DFT results

Formula	Symmetry	Case	Method	Remark	Result	measured
Ru	-	(0001) slab, thickness ≈ 9 Å, Fe substituted for the outermost Ru	PBE	-	work function Φ 4.43 eV	-
ordered PdTe₀.₅Se₀.₅S	P2₁	-	PBE	doubtful: it includes the strain energy of another functional's geometry	heat of formation -0.20 eV per atom	-
CdSnP₂ chalcopyrite (110)	-	film thickness 6.3 Å	r2SCAN	-	calculated smallest direct gap 0.904 eV	bulk CdSnP2 (chalcopyrite, I-42d): band gap 1.17 eV (298 K, direct)
Al2 As1 Ga1 P2 (112̄0)	P3m1	film thickness 7.8 Å	optB88-vdW	-	electron affinity χ 4.31 eV	-
Ge1 S1 Se1	P3m1	2D sheet, 2 layers thick	r2SCAN+D3(BJ)	doubtful	ionisation energy 5.71 eV	-
cubic BP (110)	-	film thickness 14.4 Å	PET-OMAD-S (machine-learned potential)	-	surface formation energy 2.24 J m⁻²	-
CdZn5S6	P3m1	neutral Zn vacancy (site 3 of 5), 36-atom cell, from the pure elements	PBEsol	-	ΔE_f 4.00 eV	-
ordered In₀.₅GaAl₀.₅O₃	R3	neutral Ga_Al, 40 atoms per supercell	PBEsol	-	average nearest-neighbor outward relaxation at the defect site 0.053 Å; maximum atomic displacement in the host lattice 0.066 Å	-